Calculated properties

MACE-MPA-0 (machine-learned potential) gives Y3PdIn5 (P-62m) (remark: without LO-TO splitting) a highest phonon wavenumber at q = 0 (without LO–TO splitting) of 148 cm^-1. HSE06 hybrid DFT gives Zr3IrCoNiAl3 (P-62m) (remark: doubtful: it includes the strain energy of another functional's geometry) a formation energy per atom of -0.76 eV/atom. BLYP predicts that Ba3Al2Se6 (I4/mmm, #139) has a near-Fermi-level density of states (DOS, window half-width ≈ 0.4 eV) of 0.139 states/eV per atom. MS0 predicts that Lu5IrIn4 (P4/mmm, #123) (lattice fixed to that of Sc5IrIn4) has a near-Fermi-level density of states (DOS, window half-width ≈ 0.2 eV) of 0.676 states/eV per atom. rev-vdW-DF2 predicts that Ge2SeTe (Cm, #8) has a formation energy per atom of -0.12 eV/atom. MACE-MPA-0 (machine-learned potential) gives La4Al2O (I4/mmm) a GH of 23.90 GPa, a Hill Young's modulus EH of 61.90 GPa, an elastic constant C11 of 103.1 GPa, an elastic constant C12 of 37.33 GPa, an elastic constant C13 of 30.95 GPa and an elastic constant C33 of 63.37 GPa. DFT (PBEsol) gives BaNa2HfSe4 (I-42m, #121) a ρ of 4.813 g/cm³, an average nearest-neighbor distance of 2.693 angstrom, an a of 7.534 angstrom, a c-axis lattice parameter of 8.239 angstrom and a ⟨d⟩ from the Na site to its 5 NNs of 3.069 angstrom. vdW-DF-C09 gives Zr4S5Te3 (Pm, #6) (remark: doubtful: it includes the strain energy of another functional's geometry) a formation energy per atom of -1.46 eV/atom. PET-OMat-S (machine-learned potential) predicts that BaCu2Sn2 (P4/nmm, #129) (remark: without LO-TO splitting) has a highest phonon wavenumber at q = 0 (without LO–TO splitting) of 156 cm^-1. TM predicts that Ni9AuBi2 (P4/mmm, #123) (remark: doubtful: it includes the strain energy of another functional's geometry) has a formation energy per atom of 0.10 eV/atom. PET-OMAD-S+D3(BJ) (machine-learned potential) predicts that HfZrSnS3Se3 (Cm, #8) has an average volume per atom of 22.0 Å^3/atom. r²SCAN+D3(BJ) gives WNb2S4Se2 (P3m1, #156) ((0001) biaxial strain, ε = +3%) a strain perpendicular to the (0001) plane of -0.936 %. DFT (PBEsol) gives KRuBi2O6 (R3, #146) ((0001) biaxial strain, ε = -3.6%) (remark: doubtful) an energy relative to the unstrained structure of 22.30 meV atom⁻¹. DFT (PBEsol) predicts that LaSc2O4 (Cmcm) has a bulk modulus K of 170 GPa. vdW-DF-cx gives Co4Ru5 (I4/mmm, #139) (under uniaxial strain of +2% in the [110] direction) a calculated band gap of 0.00 eV. revTPSS predicts that KAlSe2 (I4/mcm, #140) (biaxially strained by +2.4% in the (001) plane, cell otherwise fixed) has a median optical transition energy of 6.145 eV, an energy relative to the unstrained structure of 4.667 meV atom⁻¹ and a direction-averaged in-plane stress σip (positive for tension) of 1.137 GPa. DFT-LDA predicts that TiMo2S8 (C2/m, #12) has a near-Fermi-level density of states (DOS, window half-width ≈ 0.4 eV) of 0.503 states/eV per atom. SevenNet-0 (machine-learned potential) gives CaCo3CuB (P6/mmm, #191) a bulk modulus K of 137 GPa. r²SCAN+D3(BJ) predicts that C13H6Se12 (P-1) has an electron effective mass m* of 1.82 m_e. PET-OMat-S (machine-learned potential) gives Sr2AuP (R3m, #160) (lattice fixed to that of Ba2AuP) a GH of 6.64 GPa, a Hill Young's modulus EH of 17.33 GPa, an elastic constant C11 of 40.29 GPa, an elastic constant C12 of 12.82 GPa, an elastic constant C13 of 1.49 GPa and an elastic constant C33 of 26.83 GPa. B3PW91 gives Ga3AlPAs3 (P3m1) (+2% biaxial strain in the (10-10) plane) a calculated minimum direct energy gap of 1.808 eV. HSE06 hybrid DFT gives PtCu6 (R-3, #148) (remark: without LO-TO splitting) a highest phonon wavenumber at q = 0 (without LO–TO splitting) of 215 cm^-1. r2SCAN meta-GGA predicts that CoSc2O (R-3m, #166) has an average volume per atom of 13.6 Å^3/atom. DFT (PBEsol) predicts that Cd4S2SeTe (P3m1, #156) (under uniaxial strain of -2% in the [0001] direction) has an energy relative to the unstrained structure of 2.033 meV atom⁻¹ and a uniaxial stress σ (positive in tension) of -1.099 GPa.